Calculated properties

1. P4₂/mnm SnO₂(101) with a C2/c Nb₂O₅(100) overlayer: r2SCAN+rVV10 ideal work of separation (W_sep) 3.23 J/m^2, shortest interatomic distance across the interface 2.06 angstrom, interfacial dipole shift -0.00533 eV
2. F4̄3m HoNiSb(100) with a Pa3̄ ZnSe₂(100) overlayer: r2SCAN+rVV10 ideal work of separation (W_sep) 1.89 J/m^2, shortest interatomic distance across the interface 2.33 angstrom, interfacial dipole shift 0.897 eV
3. I-43d Cu15Si4(100) on P42/mnm MoO2(001): r2SCAN+rVV10 ideal work of separation (W_sep) 1.98 J/m^2, shortest interatomic distance across the interface 1.67 angstrom, contact potential difference Φ(film) − Φ(substrate) 0.375 eV
4. Cmc2₁ Bi₂GeO₅(100) with a Pnnm NiSb₂(010) overlayer: r2SCAN+rVV10 (remark: this method failed a lab check: work of separation) ideal work of separation (W_sep) 0.670 J/m^2
5. Pnma PtSi(100) with an Im3̄m Li(100) overlayer, coincidence cell 3: r2SCAN+rVV10 ideal work of separation (W_sep) 2.66 J/m^2, shortest interatomic distance across the interface 2.43 angstrom, contact potential difference Φ(film) − Φ(substrate) -2.01 eV
6. Fm3̄m LaH₂(111) with a Pm3̄m ZrRu(111) overlayer: r2SCAN+rVV10 ideal work of separation (W_sep) 2.71 J/m^2, shortest interatomic distance across the interface 1.79 angstrom, contact potential difference Φ(film) − Φ(substrate) 1.53 eV
7. Fdd2 PtF₄(110) with a Fm3̄m Cu(111) overlayer: r2SCAN+rVV10 (remark: this method failed a lab check: work of separation) ideal work of separation (W_sep) 1.13 J/m^2
8. Pm3̄m YPd₃(100) with a P4/mmm CoPt(001) overlayer: r2SCAN+rVV10 ideal work of separation (W_sep) 3.94 J/m^2, shortest interatomic distance across the interface 2.49 angstrom, contact potential difference Φ(film) − Φ(substrate) -0.264 eV
9. Fm3̄m Na₂Se(110) with a P2₁/c Pt₅Se₄(001) overlayer: r2SCAN+rVV10 (remark: this method failed a lab check: work of separation) ideal work of separation (W_sep) 0.917 J/m^2
10. P6₃/mmc MoTe₂(0001) with a Cmcm KCuO₂(110) overlayer: r2SCAN+rVV10 ideal work of separation (W_sep) 0.241 J/m^2, shortest interatomic distance across the interface 3.37 angstrom, interfacial dipole shift -0.843 eV
11. C2/m Ca₃V₂O₈(112̄) with a R3̄m CsICl₂(101̄1) overlayer: r2SCAN+rVV10 ideal work of separation (W_sep) 0.491 J/m^2, shortest interatomic distance across the interface 2.14 angstrom, interfacial dipole shift 1.32 eV
12. P4/nmm SnO(001) with a P2₁/m ZrSe₃(001) overlayer: r2SCAN+rVV10 ideal work of separation (W_sep) 0.263 J/m^2, shortest interatomic distance across the interface 3.93 angstrom, interfacial dipole shift 0.424 eV
13. C2/m HgCdO₂(100) with a F4̄3m InSb(110) overlayer: r2SCAN+rVV10 ideal work of separation (W_sep) 0.836 J/m^2, shortest interatomic distance across the interface 2.20 angstrom, interfacial dipole shift 0.0673 eV
14. Pnma NiGe(101) on Cmcm HfTe5(010): r2SCAN+rVV10 ideal work of separation (W_sep) 0.851 J/m^2, shortest interatomic distance across the interface 2.42 angstrom, contact potential difference Φ(film) − Φ(substrate) 0.235 eV
15. I-42m Zr3GeO8(001) on Fm-3m CaO(100): r2SCAN+rVV10 ideal work of separation (W_sep) 0.962 J/m^2, shortest interatomic distance across the interface 2.38 angstrom, interfacial dipole shift 0.793 eV
16. C2/c YNbO₄(010) with a R3̄m GeSb₂Te₄(0001) overlayer: r2SCAN+rVV10 ideal work of separation (W_sep) 0.317 J/m^2, shortest interatomic distance across the interface 3.21 angstrom, interfacial dipole shift -0.226 eV
17. Pnnm CaCl₂(010) with a Pm3̄m BaNbO₃(100) overlayer: r2SCAN+rVV10 (remark: this method failed a lab check: work of separation) ideal work of separation (W_sep) 0.976 J/m^2
18. I4̄2d MgGeAs₂(001) with a Pa3̄ PtAs₂(100) overlayer: r2SCAN+rVV10 ideal work of separation (W_sep) 1.44 J/m^2, shortest interatomic distance across the interface 2.52 angstrom, interfacial dipole shift 0.520 eV
19. R3̄ BaSnF₆(101̄0) with an I4̄2m Cu₂ZnGeS₄(001) overlayer: r2SCAN+rVV10 ideal work of separation (W_sep) 0.292 J/m^2, shortest interatomic distance across the interface 2.30 angstrom, interfacial dipole shift 0.296 eV
20. Pm3̄m Ca₃BiN(100) with a Pna2₁ ZnSiN₂(100) overlayer: r2SCAN+rVV10 ideal work of separation (W_sep) 1.72 J/m^2, shortest interatomic distance across the interface 1.70 angstrom, interfacial dipole shift 0.941 eV
21. I4̄ ZnAl₂Se₄(100) with a Cmcm TaB(111) overlayer: r2SCAN+rVV10 (remark: this method failed a lab check: work of separation) ideal work of separation (W_sep) 1.20 J/m^2
22. F4̄3m BeSe(110) with a F4̄3m ZnS(110) overlayer: r2SCAN+rVV10 ideal work of separation (W_sep) 1.49 J/m^2, shortest interatomic distance across the interface 2.08 angstrom, interfacial dipole shift -0.154 eV
23. P-3m1 MgBe2N2(0001) on P63/mmc InSe(0001): r2SCAN+rVV10 ideal work of separation (W_sep) 0.307 J/m^2, shortest interatomic distance across the interface 2.87 angstrom, interfacial dipole shift -0.00906 eV
24. Fm3̄m Au(100) with an I4/m Ti₅Se₄(110) overlayer, coincidence cell 4: r2SCAN+rVV10 ideal work of separation (W_sep) 1.45 J/m^2, shortest interatomic distance across the interface 2.60 angstrom, contact potential difference Φ(film) − Φ(substrate) -1.57 eV